DFT results

TASK gives an O vacancy with 2 La in place of 2 Hf beside it near the interface of monoclinic HfO2(001) on amorphous SiO2 (0.7 Å from interface 1 in m-HfO2) (remark: one site in one model; the same calculation in HSE06 missed its lab check) a Fermi level above the monoclinic HfO2 VBM at which charge states 0 and -1 have equal formation energy of 4.85 eV, a Fermi level above the monoclinic HfO2 VBM at which charge states -1 and -2 have equal formation energy of 5.37 eV and a Fermi level above the monoclinic HfO2 VBM at which charge states -2 and -3 have equal formation energy of 5.43 eV.